Simulation summary

cleavage of the Ti-O bond in Ti(OH)3-OSi(OH)3 (a model cluster for Ti silicate) by aqueous HF, pathway with the entering group first bound to the metal, at 1 M etchant with 3 more explicit waters | PBE0-D3(BJ)/SMD//B3LYP-D4 (remark: this method missed its lab check; includes the metal's uptake of water; the metal may hold too few waters; forms with a further bridge, which can be much lower, were left out) | Gibbs free energy of the reactant complex relative to the separated reactants at 25 °C 1.7 kJ/mol | G(TS1) − G(separated reactants) for Ti–F formation at 25 °C 8.7 kJ/mol | Gibbs free energy change at 25 °C from the separated reactants to the second intermediate, with the bond intact and a new non-water ligand on the metal center 1.9 kJ/mol | ΔG(TS3, Ti–O cleavage) vs. separated reactants at 25 °C 10.7 kJ/mol